| Crystal | Space group | Case | Method | Remark | Result |
|---|---|---|---|---|---|
| polar orthorhombic (Pca21) Hf0.5Zr0.5O2 with Ag on 6.25% of the cation sites and compensating vacancies on 4.69% of the O sites | - | stress-free, one quasi-random Hf15Zr15Ag2O61 cell, uniform polarization reversal through the tetragonal structure | r²SCAN+rVV10 | this method missed its lab check; the path passes a structure below both polar states; the tetragonal structure is distorted; real films switch at far lower fields | forward-switching intrinsic E<sub>c</sub>, from the steepest gradient of the energy–polarization path 8.6 MV/cm; theoretical intrinsic coercivity from the steepest slope of the polarization-reversal path, backward 20.8 MV/cm |
| amorphous indium gallium zinc oxide with an atomic ratio of In:Ga:Zn = 1:1:2 | - | Zn atom (bonded to 4 O at 1.86 to 2.09 Å), no defects, quench #7 | r²SCAN with semicore states | such values missed their lab check; a learned potential made the glass | C_Q(⁶⁷Zn) -29.9 MHz |
| clean m-WO<sub>3</sub>(001) | - | etch step *OH + *OH → *O + H2O(g) (H2O forming from OH and a neighbouring OH; once the site has reacted with 2 HBr), 1.08 nm² surface cell | transition-state theory on rev-vdW-DF2//r²SCAN+rVV10 | not checked against measurements; the initial surface may have a lower form | log10 k for crossing the barrier at 25 °C (k in s⁻¹) -0.7; log10 k for crossing the barrier at 250 °C (k in s⁻¹) 5.3; log10 k for crossing the barrier at 600 °C (k in s⁻¹) 8.5 |
| wet-etch step in which H<sub>3</sub>PO<sub>4</sub> in water breaks the Al-N bond of the AlN cluster model AlF<sub>2</sub>(H<sub>2</sub>O)-NHAl(OH)<sub>2</sub>(H<sub>2</sub>O) | - | extra explicit waters: 3, etchant: 1 M, path: new group binds to the metal first | LC-ωPBE-D3(BJ)/SMD//B3LYP-D4 | this method missed its lab check; includes the metal's uptake of water; the metal may hold too few waters; forms with a further bridge, which can be much lower, were left out | ΔG of the reactant complex vs. separated reactants (25 °C) -31.7 kJ mol⁻¹; first transition-state free energy referenced to the reactants at infinite separation (aluminum–oxygen bond formation, 25 °C) -12.0 kJ mol⁻¹; G(intermediate) − G(separated reactants) at 25 °C (bond intact, new non-aqua ligand on the metal) -49.6 kJ mol⁻¹; Gibbs free energy change from the separated reactants to the product complex at 25 °C -106.1 kJ mol⁻¹ |
| interstitial Si near the interface of HfO2/SiO2 on Si(001) | - | 2.5 Å into the amorphous HfO2 from interface 2, the first interface of SiO2 with HfO2, bonded to 1 Hf + 3 O at charge +2, bonded to 1 Hf + 3 O at charge 0, Fermi level at the VBM of Si, against Si | r2SCAN | one site in one model; not checked against measurements | E<sub>f</sub> (q = +1) 1.42 eV |
| w-aluminum nitride | - | Cr<sub>Al</sub> center, charge +2, spin 1/2, about Cs symmetry, nucleus: Al with 4 N at 1.86 to 1.99 Å, 3.11 Å from the atom with the most spin, mean of 4 alike | r²SCAN on HSE06 geometries | - | ²⁷Al C<sub>Q</sub> 9.22 MHz; spin-up minus spin-down electron count in the atom's Voronoi cell 0.005 electrons |
| hydroxylated monoclinic HfO<sub>2</sub>(-111) surface (2.3 terminal OH/nm², 2.3 bridging OH/nm²) | - | Ga atom (in C4H10Ga; bonded to 2 C, and to 2 O of the surface) of the adsorbed product of the step O-H* + GaEt3 → O-GaEt2* + C2H6, coverage = 0.76/nm2 | HSE06 ΔSCF on r²SCAN+rVV10 geometries | its lab check passed, but had no case like this; its calibration, in a metal, may not carry over; the product may have lower forms | Ga 2p3/2 core-level binding energy (CLBE, from the surface's pre-adsorption vacuum level, aligned to one measured peak) 1121.81 eV |
| amorphous ternary oxide containing indium and gallium in a mole ratio of 1 to 2 | - | Ga atom (bonded to 4 O; to 5 O without the defect; 3.03 Å from the defect) at an O vacancy holding one H (charge +1; as H on metal; the missing O was bonded to 1 In and 3 Ga; nearest metals Ga at 1.9 Å, Ga at 1.9 Å, Ga at 2.4 Å, In at 2.7 Å and Ga at 3.2 Å) | LAK on r²SCAN geometries | such values missed their lab check; a learned potential made the glass | nuclear quadrupole coupling constant C_Q of ⁷¹Ga -17.5 MHz |
| pre-reactive complex in the gas-phase reaction of NbBr<sub>5</sub> with CH<sub>3</sub>CH(CH<sub>3</sub>)OH forming Nb(CH<sub>3</sub>CH(CH<sub>3</sub>)O)Br<sub>4</sub> and HBr | - | S = 0 | PW6B95-D3(BJ)//ωB97X-D3(BJ) | not checked against measurements | ΔH_298 with respect to the isolated reactants -83.2 kJ mol⁻¹ |
| clean Mo(100) surface after addition of 5.1 S/nm² | - | recoil ejection of Mo from the surface, kick along the outward normal to Mo, 9 Mo-Mo and 2 Mo-S bonds to the surface, 1.06 Å below the highest atom, 0.79 nm² cell at 0 K, one trajectory at 7.681 eV recoil | r²SCAN molecular dynamics | - | normal kinetic energy of the Mo atom at 149.39 fs 0.74 eV; normal kinetic energy of the Mo atom at 196.1 fs 0.45 eV; normal kinetic energy of the Mo atom at 251.31 fs 0.36 eV |
| Ce-doped t-HfO<sub>2</sub> (P42/nmc, 12.5% Ce on cation sites) | - | lattice-matched to the polar phase's (001) plane under -2% biaxial strain, own minimum-energy orientation, cation disorder from a single Hf<sub>28</sub>Ce<sub>4</sub>O<sub>64</sub> SQS | r2SCAN | not checked against measurements; the tetragonal cell is distorted, and is tetragonal only on average | pseudocubic lattice parameter, shortest axis 4.983 Å; intermediate edge length of the pseudocubic cell 5.183 Å; longest pseudocubic axis 5.305 Å |
| RuCl(CO)<sub>3</sub>* → Ru(CO)<sub>3</sub>* + Cl* on Al/Ru-terminated RuAl(110) | - | - | r²SCAN+rVV10//rev-vdW-DF2 | this method puts whole depositions too far uphill; the slab's lower magnetic state isn't used | reaction energy with each species adsorbed separately 0.18 eV |
| Si(111), with one OH on each top Si atom | - | ordered monolayer of the aminosilane C10H17NSi (O-H* + R-SiMe2(NMe2) → O-SiMe2R* + HNMe2, R = phenyl), 3.13 molecules per square nanometre, with 2 in the computational cell | rev-vdW-DF2 | includes a rearrangement of the surface | mean number of adsorbate–substrate bonds 1 per molecule; average distance from the adsorbate's Si to the surface O atoms it is bonded to 1.69 Å |
| amorphous Ga-Zn oxide (Ga:Zn = 1:5) | - | O atom (bonded to 4 Zn; 2.82 Å from the defect) at an O vacancy holding one H (charge +1; as H on metal; the missing O was bonded to 1 Ga and 2 Zn; nearest metals Ga at 1.7 Å, Zn at 1.9 Å, Zn at 2.1 Å, Ga at 3.2 Å and Zn at 3.2 Å) | r2SCAN | not checked against measurements; a learned potential made the glass; without the cell's charged background, about 0.2 eV higher per unit of positive charge; with the core hole its sign may differ | O 1s binding energy shift in the initial-state approximation, relative to the O mean in the pristine film 0.25 eV; change in the atom's initial-state O 1s binding energy on introducing the defect 0.36 eV |
| pristine bixbyite In<sub>2</sub>O<sub>3</sub>(111) | - | etch step *OH + *OH → *O + H2O(g) (H2O forming from OH and a neighbouring OH; once the site has reacted with 2 HCl), 1.78 nm² surface cell | HSE06-D3(BJ)//r²SCAN+rVV10 | not checked against measurements; a better way to the gas may need less; the product is barely a minimum | energy required to desorb the volatile reaction product 1.16 eV |
| amorphous LaAlO<sub>3</sub> network | - | reaction Al-O + H2 → Al-H + H-O of one molecule with one Al-O bond, for one 1.78 Å Al–O bond chosen for a low-energy transition state, attacked Al bonded to 4 O, leaving O bonded to 3 Al and 1 La at 91°, 92° and 175° to that bond | PBE0-D3(BJ) on r²SCAN+rVV10 geometries | a learned potential made the glass; the attacked bond doesn't fully break | computed band gap E<sub>g</sub> at Γ for the transition structure 6.12 eV; computed zone-centre energy gap of the cell at the product geometry 6.08 eV |
| hydroxylated α-cristobalite SiO<sub>2</sub>(101) (single silanols, 4.9 OH/nm²) | - | O atom (in HIOSb; bonded to H and Sb; accepting an H bond from O, donating an H bond to O) of the adsorbed product of the step O-SbI2* + H2O → O-SbI(OH)* + HI (earlier: SbI3 binds at O-H and loses I as HI), coverage = 0.61/nm2 | PBEsol ΔSCF on r²SCAN+rVV10 geometries | its lab check passed, but had no case like this; the product may have lower forms; less sure, as electrons probably drifted into a level that the hole pulls down | O 1s core-level binding energy (CLBE, from the surface's pre-adsorption vacuum level, aligned to one measured peak) 537.75 eV; O 1s chemical shift referenced to the substrate's own O 1s line -0.19 eV |
| 3C-SiC | F-43m | C on Si's site next to interstitial H, 3C polytype, charge 0, spin 1/2, about C3v symmetry, nucleus: C with 4 Si at 1.88 to 1.89 Å, 4.37 Å from the atom with the most spin, mean of 3 alike | HSE06 | - | isotropic ¹³C hyperfine coupling constant 22.8 MHz; ¹³C anisotropic hyperfine parameter b (A∥ = a + 2b) 1.19 MHz; spin-up minus spin-down electron count in the atom's Voronoi cell 0.014 electrons; site-projected net spin of s character (PAW sphere) 0.003 electrons; net p-electron spin within the atom's projector augmented-wave sphere 0.006 electrons |
| reaction AlH3(N(CH3)3)* → AlH2(N(CH3)3)* + H* on Al-terminated γ-TiAl(110) precovered with 6.6 I per nm² | - | surface cell area 1.37 nm² | harmonic transition-state theory on optB88-vdW//rev-vdW-DF2 | the same calculation in rev-vdW-DF2 missed its lab check on clean surfaces' barriers; the surface itself rearranges; the layer rearranges into a higher form than its reference, and a lower one may exist; may include a further rebuilding of the surface; any barrier to entering the layer is left out; no saddle was found on the path; may be too fast, as any rise to the separated fragments isn't counted | decadic logarithm of the reactive sticking coefficient at 300 °C in the absence of blocking by the layer 0.0 |
| tetragonal diplatinum silicide | I4/mmm | unsupported nanowire of diameter 0.77 nm with its axis along [100], made, 12 atoms per unit cell, composition Pt<sub>8</sub>Si<sub>4</sub> | r2SCAN | - | Fermi-level DOS per atom 0.798 states/(eV atom) |
| amorphous indium gallium zinc oxide with an atomic ratio of In:Ga:Zn = 1:3:6 | - | metal atom (of those within 4 Å) whose 1s level changes most at an O vacancy (charge +2) | r2SCAN | such values missed their lab check; a learned potential made the glass; some sites aren't minima in HSE06; some sites include a lasting rearrangement of the glass | arithmetic mean of the unsigned ⁶⁷Zn quadrupole couplings C_Q (eQV_zz/h) at 24 such zinc sites 44.4 MHz; smallest magnitude of C_Q = e²qQ/h for ⁶⁷Zn among 24 sites where the species is Zn 12.5 MHz; ⁶⁷Zn C_Q magnitude (max of 24 Zn sites) 58.7 MHz; 1σ width of the distribution of zinc-67 quadrupolar coupling (C_Q) magnitudes over 24 Zn sites 14.4 MHz; site-averaged ⁶⁷Zn quadrupolar coupling magnitude abs(C_Q) over 17 sites bonded to 3 O 52.5 MHz; site-averaged ⁶⁷Zn quadrupolar coupling magnitude abs(C_Q) over 7 sites bonded to 4 O 24.6 MHz |
| ScPtGa | Pnma | (011) top surface, current in that plane and perpendicular to [100], single crystal with fully diffuse surfaces | r²SCAN + a Boltzmann size-effect model | not checked against measurements; its bulk resistivity comes from a calculation that missed its lab check | line resistivity at 295 K (5 nm CD, aspect ratio 1) 77.4 micro-ohm cm; line resistivity at 295 K (10 nm CD, aspect ratio 1) 57.2 micro-ohm cm; line resistivity at 295 K (20 nm CD, aspect ratio 1) 47.2 micro-ohm cm |
| diamond (carbon) | - | Au<sub>C</sub> center, charge +2, spin 1/2, about C3v symmetry, nucleus: Au with 7 C at 1.89 to 2.54 Å, part of the defect, 1.89 Å from the atom with the most spin | PBEsol on HSE06 geometries | transition-metal guests' couplings missed their lab check; the orbital term is left out, and may be large | isotropic part of the ¹⁹⁷Au hyperfine tensor -3.20 MHz; dipolar part T of the ¹⁹⁷Au hyperfine coupling (A∥ = a<sub>iso</sub> + 2T) 36.3 MHz |
| zinc blende ZnTe | - | Cl<sub>Te</sub> center, total magnetic moment 1 μB for q = 0 and 0 μB for q = -1 | DD-r²SCAN | one charge is never the lowest (negative U); one vibration describes it poorly; from an extrapolated curve; such values missed their lab check | Huang–Rhys factor on the q = -1 potential energy surface, starting from the q = 0 structure 78 |